Computed values

crystal, symmetry, system, method, calculated band gap [eV]
GeSi₂, P3̄m1, ε_biax = -1.5% in the (0001) plane, GFN1-xTB (tight binding), 0.26